* melt-quenched amorphous InGaZnO$_4$ (quench rate 270 K/ps), O atom (neighbours Zn at 1.85 Å (which has 4 O), Ga at 2.05 Å (6 O), In at 2.07 Å (6 O), Zn at 2.10 Å (6 O); H at 2.22 Å; 2.22 Å from the defect) at interstitial H (charge -1; as H on metal; nearest metals Ga at 1.5 Å, Zn at 2.5 Å, In at 2.6 Å, Zn at 2.9 Å and In at 3.3 Å): LAK ΔSCF on r2SCAN geometries (remark: not checked against measurements; a learned potential made the glass; usually not the lowest form at this charge; without the cell's charged background, about 0.2 eV higher per unit of positive charge) O 1s XPS binding energy shift vs. the mean over O atoms in the defect-free film -0.60 eV